Computed values

Q: What does r2SCAN+rVV10 give for the rubidium magnesium thorium telluride Rb₂MgThTe₄ (space group P2/m)?
A: The electron effective mass is 0.75 electron masses.

Q: What does r2SCAN give for the iron palladium telluride FePd₅Te (space group P4/mmm)?
A: The volume is 16.6 Å³ per atom.

Q: What does r2SCAN give for TiCoIrSn (space group F-43m)?
A: The energy above hull is 1 meV/atom, the cohesive energy is 5.49 eV/atom, the density is 11.42 g/cm³ and the formation energy with spin-orbit coupling is -0.534 eV/atom.

Task: estimate the r2SCAN result for the ruthenium zinc silicide Ru₄ZnSi₃ (space group P4/mmm).
Answer: electrons per atom (filled shells, Ru 4d) 7.6, band centre from the Fermi level (filled shells, Ru 4d) -2.71 eV, electrons per atom (filled shells, Zn 3d) 9.9, band centre from the Fermi level (filled shells, Zn 3d) -7.38 eV, electrons per atom (filled shells, Si 3p) 2.6 and band centre from the Fermi level (filled shells, Si 3p) -4.85 eV

Task: estimate the r2SCAN result for NbNi₉Ga₂ intermetallic (space group P4/mmm).
Answer: nearest neighbours (Ni–Ga) 2.48 Å, nearest neighbours (Ni–Ni) 2.49 Å and nearest neighbours (Nb–Ni) 2.54 Å

Q: What does r2SCAN give for the nickel arsenide Ni₅As (space group Cmmm)?
A: The mean Bader charge (Ni) is 0.04 e and the mean Bader charge (As) is -0.18 e.

Q: What does r2SCAN shifted to the HSE06 gap give for the yttrium silver bismuth oxide Y₂AgBiO₆ (space group R3)?
A: The refractive index at 589 nm (across c) is 2.27 and the refractive index at 589 nm (along c) is 2.21.

Q: What does r2SCAN give for the calcium platinum germanide CaPtGe (space group Pnma)?
A: The wavelength (dip in reflectance) is 460 nm and the reflectance (dip in reflectance) is 33 %.